Simulation summary

With DFT-r2SCAN, we obtain for In2BN3 in P3m1 a density of 6.288 g/cm³, a mean distance to the nearest neighbour of 1.858 Å, a lattice constant a of 3.266 Å, a lattice constant c of 16.15 Å and a mean distance from the B site to its 4 nearest neighbours of 1.834 Å.

With DFT-PBEsol, we obtain for Ir4Ni3Ga in I4/mmm a density of 16.57 g/cm³, a mean distance to the nearest neighbour of 2.566 Å, a lattice constant a of 3.793 Å, a lattice constant c of 14.13 Å and a mean distance from the Ir site to its 12 nearest neighbours of 2.622 Å.